Computed values

| Formula | Symmetry | Case | Method | Result |
|---|---|---|---|---|
| Ti3CuAl2 | #10 | Ni replacing Cu (NiCu), 1 out of 4 | DFT-PBEsol | energy of substitution -0.4 eV |
| Sc4BBr3Cl2 | #2 | S replacing Br (SBr) (site 1 of 2), 1 out of 9 | DFT-r2SCAN | electronic DOS in a window of about ±0.4 eV centered on the Fermi energy 0.372 states/eV per atom |
| Ca6O5F | #12 | - | SevenNet-0 (machine-learned potential) | bulk modulus 76 GPa |
| Ba2PtSi | Amm2 | (010) surface, 10.1 Å film | optB86b-vdW | workfunction 2.8 eV |
| Ni3Al (trinickel aluminide) | #194 | neutral Ni vacancy defect (VNi), supercell of 24 atoms | DFT (LDA) | electronic DOS in a window of about ±0.4 eV centered on the Fermi energy 1.060 states/eV per atom; degree of spin polarisation around E_F -15.54 %; largest atomic spin magnetic moment 0.162 μB |
| monoclinic gallium(III) selenide | - | Sc replacing Ga (ScGa) (site 2 of 2), 1 out of 20 | DFT-PBEsol | energy of substitution -1.7 eV |
| Cs3RbF8 | #71 | - | DFT-PBEsol | bulk modulus 22 GPa |
| Zr2Co2Sn(100) | #65 | 7.7 Å slab | DFT (LDA) | electronic DOS in a window of about ±0.2 eV centered on the Fermi energy 0.760 states/eV per atom |
| Zr3PtCu2Al3 | P31m | neutral Cu vacancy, 27-atom cell, from the pure elements | PET-OMAD-S (machine-learned potential) | formation energy E_f 1.6 eV |
| Sc4CTeS | #74 | - | MACE-MPA-0 (machine-learned potential) | θ_D from elastic constants 324.4 K |
| NaLaTl2I6 | #146 | In replacing Tl (InTl) (site 1 of 2), x_In = 12.5% | DFT-HSE06 | unit-cell edge length a 8.572 Å; cell length c 21.99 Å; mean distance between the dopant and its 6 nearest neighbours 3.522 Å; relative change in volume per atom -0.121 % |
| PoSe | #123 | - | DFT-r2SCAN | calculated band-gap energy 0.0 eV |